Simulation summary

With HISS, we obtain for Li substituting for Pd in delta-Pd2Al3 in P-3m1 (1 in 18) a mean density of states in a window of roughly ±0.4 eV centred on E$_F$ of 0.200 states/eV per atom.
Calculations on C1 Ca1 N1 Ni1 in P4/nmm, #129 with LDA (remark: doubtful: it includes the strain energy of another functional's geometry) yield an E$_f$ of -0.72 eV per atom.
Calculations on a Ca2 Cu2 Sn1(010) slab in C2/c, #15 (d$_{slab}$ = 11.2 Å) with HISS (remark: doubtful: it includes the strain energy of another functional's geometry) yield a surface energy of 0.81 J/m².
Calculations on a neutral Cd monovacancy in ordered Cd$_{0.25}$Zn$_{0.75}$Se$_{0.5}$Te$_{0.5}$ in Pmm2, #25 (calculated in a cell of 32 atoms) with r²SCAN yield an avg. 1NN radial relaxation around the defect (+ outward, − inward) of -0.340 Å and a maximum host-atom displacement of 0.615 Å.
Calculations on the (101) surface of LuAu4 in I4/m (10.5 Å film) with BLYP (remark: doubtful: it includes the strain energy of another functional's geometry) yield a surface energy of 0.93 J/m².
With HSE06, we obtain for the (11-20) surface of Co6PdNi in P3m1 (5.0 Å film) (remark: doubtful: the run may have ended in a false, metastable or unconverged electronic or spin state) a vacuum work function of 4.38 eV.
Calculations on Al substituting for Mg (site 1 of 3) in Mg5ZnGa6 in Immm (1 in 15) with PBEsol yield a substitutional energy of 0.27 eV.
With HSE06, we obtain for Ta3VCo2 in Fmm2 an E$_f$ of 0.02 eV per atom.
Calculations on Ag4Ge2S4TeSe in Cm with HSE06 yield a ΔE$_{mix}$ vs. Cmc21 Ag$_2$GeS$_2$Se and Cmc21 Ag$_2$GeS$_2$Te of 3.122 meV atom⁻¹.
With PBEsol, we obtain for SrCaIn2Al2Te4Se4 in P2 a cell volume per atom of 30.0 Å3/atom.
With PBEsol, we obtain for a neutral Pd antisite on the Ag site in Ag4 Pd1 Sr1 in F-43m, #216 (calculated in a cell of 24 atoms) a mean density of states in a window of roughly ±0.4 eV centred on E$_F$ of 0.291 states/eV per atom.
With MACE-MPA-0 (machine-learned potential), we obtain for the (010) surface of Mg2La3Pt2AuIn in Amm2 (6.6 Å film) a surface energy of 0.96 J/m².
Calculations on an Al1 O5 Ti2(001) slab in Cmcm, #63 (d$_{slab}$ = 14.5 Å) with HSE06 yield a computed bandgap of 0.00 eV.
With optB88-vdW, we obtain for N3 W2 in P6$_3$/mmc, #194 a mean density of states in a window of roughly ±0.4 eV centred on E$_F$ of 0.404 states/eV per atom.
With AM05, we obtain for Ta$_4$AlC$_3$ MAX phase a mean density of states in a window of roughly ±0.4 eV centred on E$_F$ of 0.301 states/eV per atom.
Calculations on La1 Ru1 Si2 in P2$_1$/m, #11 with r²SCAN+SOC yield a mean density of states in a window of roughly ±0.4 eV centred on E$_F$ of 0.394 states/eV per atom.